First-principles data

a Si dangling bond (backed by three O) near the interface of SiO2 on Si0.5Ge0.5(001) strained to Si, 3.6 Å into the amorphous SiO2 from interface 2, total charge 0, reaction: Si• + HF → Si-F + H by RPBE (remark: one path at one site in one model; the released atom ends up bonded, not free; more than one step, with one saddle converged; not checked against measurements) -> forward activation energy 0.92 eV
unsaturated bond on a Si atom bonded to three other Si atoms, close to the interface of HfO₂ on Si(001), 0.7 Å into the Si from interface 2, the lower (001) face of Si against HfO2, total charge 0, reaction: Si• + NH3 → Si-NH2 + H by HISS (remark: one path at one site in one model; the released atom ends up bonded, not free; more than one step, with one saddle converged; not checked against measurements) -> forward activation energy 1.14 eV, energy of the transition state relative to the final state 1.20 eV
V_O defect in the interface region of a-HfO₂ on a-SiO₂, interface model 2, 1.2 Å into the amorphous SiO2 from interface 1, total charge 0, reaction: Si-Si + a free H atom → Si• + H-Si, or a bridge of H by HISS (remark: one path at one site in one model; not checked against measurements) -> forward activation energy 0.12 eV, energy of the transition state relative to the final state 0.67 eV, energy of reaction (final minus initial state) -0.56 eV
Ge dangling bond with mixed back-bonding (two Si, one Ge) near SiO₂-covered relaxed Si₀.₇₅Ge₀.₂₅(001), 0.9 Å into the Si0.75Ge0.25 from interface 1, total charge +1, reaction: Ge-H + H on an anion → bare Ge + H2 by hybrid DFT (HSE06) (remark: one path at one site in one model; the reactants have a lower arrangement; this method missed its lab check) -> forward activation energy 0.32 eV, energy of reaction (final minus initial state) -0.12 eV
regular Si-Si bond near the SiO₂/Si(001) interface (model 3), 1.6 Å into the Si from interface 1, total charge 0, reaction: Si-Si + H2O → Si-OH + H-Si by hybrid DFT (HSE06) (remark: one path at one site in one model; may include a change elsewhere in the stack; not checked against measurements) -> forward activation energy 2.96 eV, energy of the transition state relative to the final state 3.25 eV, energy of reaction (final minus initial state) -0.29 eV
N dangling bond (backed by three Ga) near the interface of Si₃N₄ on the polar faces of GaN, 0.8 Å into the GaN from interface 2, the N face, (000-1), of GaN against Si3N4, total charge 0, reaction: N-H + H′2 → N-H′ + HH′ by hybrid DFT (HSE06) (remark: one path at one site in one model; an end point may not be fully relaxed; more than one step, with one saddle converged; the path dips below its start; not checked against measurements) -> forward activation energy 0.86 eV
an O vacancy near the interface of amorphous HfO2 on amorphous In3GaZn2O8, 1.2 Å into the amorphous HfO2 from interface 2, total charge +1, reaction: H in the O vacancy → the vacancy + H on a nearby anion by hybrid DFT (HSE06) (remark: one path at one site in one model; not checked against measurements) -> forward activation energy 1.78 eV
Si DB backed by three C atoms near the 4H-SiC(0001)/Al₂O₃ interface, 0.8 Å into the 4H-SiC from interface 1, the Si face, (0001), of 4H-SiC against Al2O3, total charge 0, reaction: Si• + H2O → Si-OH + H by RPBE (remark: one path at one site in one model; an end point may not be fully relaxed; more than one step, with one saddle converged; not checked against measurements) -> forward activation energy 0.03 eV
near-interface Si dangling bond with three C neighbours in SiO₂ on the polar 4H-SiC surfaces, 0.8 Å into the 4H-SiC from interface 1, the Si face, (0001), of 4H-SiC against SiO2, total charge 0, reaction: Si-H + H2O → Si-OH + H2 by RPBE (remark: one path at one site in one model; not checked against measurements) -> forward activation energy 1.90 eV, energy of the transition state relative to the final state 1.86 eV, energy of reaction (final minus initial state) 0.04 eV
Al dangling bond (backed by three N) near the interface of Si₃N₄ on the polar faces of Al₀.₂₅Ga₀.₇₅N, 0.7 Å into the Al0.25Ga0.75N from interface 1, the metal face, (0001), of Al0.25Ga0.75N against Si3N4, total charge 0, reaction: among the atoms of Al-H + HF, a step that breaks Al-H and N-H and forms H-H by DFT (r2SCAN) (remark: one path at one site in one model; a more direct path may be much lower; not checked against measurements) -> forward activation energy 0.30 eV, energy of the transition state relative to the final state 0.49 eV
Si dangling bond with two Si and one O back bonds near the Si(001)/HfSiO₄ interface, 0.6 Å into the Si from interface 2, the lower (001) face of Si against HfSiO4, total charge +1, reaction: Si-H + H in a bond of the channel → bare Si + H2 by HISS (remark: one path at one site in one model; the same calculation in HSE06 missed its lab check) -> forward activation energy 2.00 eV, energy of the transition state relative to the final state 1.05 eV, energy of reaction (final minus initial state) 0.95 eV
O vacancy near the amorphous HfO₂/amorphous InGaZnO₄ interface, 2.6 Å into the amorphous InGaZnO4 from interface 2, total charge 0, reaction: the O vacancy + H2 → 2 H on its cations by DFT (r2SCAN) (remark: one path at one site in one model; not checked against measurements) -> forward activation energy 0.51 eV, energy of the transition state relative to the final state 1.07 eV, energy of reaction (final minus initial state) -0.57 eV
O vacancy near the amorphous SiO₂/amorphous InGaZnO₄ interface, 2.2 Å into the amorphous InGaZnO4 from interface 2, total charge +2, reaction: H in the O vacancy + H on a nearby anion → the vacancy + H2 by hybrid DFT (HSE06) (remark: one path at one site in one model; the reactants have a lower arrangement; not checked against measurements) -> forward activation energy 1.13 eV, energy of reaction (final minus initial state) 1.03 eV
Ge dangling bond with two Ge and one O back bonds near the Ge(001)/GeO₂ interface, 0.9 Å into the Ge from interface 1, total charge 0, reaction: Ge-H → H in one of that atom's back bonds by RPBE (remark: one path at one site in one model; not checked against measurements) -> forward activation energy 1.10 eV, energy of the transition state relative to the final state 0.53 eV, energy of reaction (final minus initial state) 0.56 eV
a regular O atom near the interface of amorphous Al2O3 on bixbyite In2O3(001), 0.0 Å into the amorphous Al2O3 from interface 2, total charge +1, reaction: O-H → H on another O, sought towards the channel's middle by HISS (remark: one path at one site in one model; not checked against measurements) -> forward activation energy 0.15 eV
Si dangling bond with two Si and one O back bonds near the Si(001)/Al₂O₃ interface, 0.6 Å into the Si from interface 1, the upper (001) face of Si against Al2O3, total charge 0, reaction: Si-H + HF → Si-F + H2 by DFT (r2SCAN) (remark: one path at one site in one model; not checked against measurements) -> forward activation energy 1.64 eV, energy of the transition state relative to the final state 1.45 eV, energy of reaction (final minus initial state) 0.19 eV
O vacancy near the amorphous Al₂O₃/amorphous InGaZnO₄ interface, 1.6 Å into the amorphous InGaZnO4 from interface 2, total charge +2, reaction: H in the O vacancy + H on a nearby anion → the vacancy + H2 by DFT (r2SCAN) (remark: one path at one site in one model; an end point may not be fully relaxed; the reactants have a lower arrangement; not checked against measurements) -> forward activation energy 1.12 eV
N dangling bond (backed by three Ga) near the interface of SiO₂ on the polar faces of GaN, 0.9 Å into the GaN from interface 2, the N face, (000-1), of GaN against SiO2, total charge 0, reaction: N• + H2 → N-H + H by HISS (remark: one path at one site in one model; a higher saddle may be missing; not checked against measurements) -> forward activation energy 1.04 eV, energy of the transition state relative to the final state 1.52 eV
Si dangling bond (backed by one Ge, one O and one Si) near the interface of HfO₂/SiO₂ on Si₀.₇₅Ge₀.₂₅(001) strained to Si, 0.6 Å into the Si0.75Ge0.25 from interface 1, the upper (001) face of Si0.75Ge0.25 against SiO2, total charge 0, reaction: Si-H + HCl → Si-Cl + H2 by hybrid DFT (HSE06) (remark: one path at one site in one model; not checked against measurements) -> forward activation energy 2.61 eV, energy of the transition state relative to the final state 2.05 eV, energy of reaction (final minus initial state) 0.56 eV
regular O site near the interface between amorphous InGa₃Zn₂O₈ and amorphous Al₂O₃ on top of it, 1.6 Å into the amorphous InGa3Zn2O8 from interface 2, total charge +1, reaction: O-H → H on another O, sought towards the channel's middle by DFT (r2SCAN) (remark: one path at one site in one model; not checked against measurements) -> forward activation energy 0.59 eV
As dangling bond, one As, one Ga and one In backbond, near the Al₂O₃/In₀.₅Ga₀.₅As(001) interface with As-terminated In₀.₅Ga₀.₅As, 1.4 Å into the In0.5Ga0.5As from interface 2, the lower As-terminated (001) face of In0.5Ga0.5As against Al2O3, total charge 0, reaction: among the atoms of As• + HF, a step that breaks As-H and forms As-H by RPBE (remark: one path at one site in one model; a more direct path may be much lower; more than one step, with one saddle converged; not checked against measurements) -> forward activation energy 1.72 eV
Si(001) surface covered with Si₄O₅N₂, Si dangling bond (backed by three Si, a centre of the Pb family) near the interface, 0.9 Å into the Si from interface 1, total charge 0, reaction: Si-H + HF → Si-F + H2 by hybrid DFT (HSE06) (remark: one path at one site in one model; the reactants have a lower arrangement; not checked against measurements) -> forward activation energy 1.38 eV, energy of reaction (final minus initial state) -0.58 eV
O vacancy near the amorphous HfO₂/amorphous InGaZn₄O₇ interface, 1.8 Å into the amorphous InGaZn4O7 from interface 1, total charge +2, reaction: H in the O vacancy + H on a nearby anion → the vacancy + H2 by hybrid DFT (HSE06) (remark: one path at one site in one model; the reactants have a lower arrangement; not checked against measurements) -> forward activation energy 1.07 eV, energy of reaction (final minus initial state) 0.91 eV
non-defect Zn-O bond near the interface of a-InGaZn₄O₇ covered by a-Al₂O₃, 0.2 Å into the amorphous Al2O3 from interface 1, total charge 0, reaction: Zn-O + H2O → Zn-OH + H-O by DFT (r2SCAN) (remark: one path at one site in one model; not checked against measurements) -> forward activation energy 1.39 eV, energy of the transition state relative to the final state 1.28 eV, energy of reaction (final minus initial state) 0.11 eV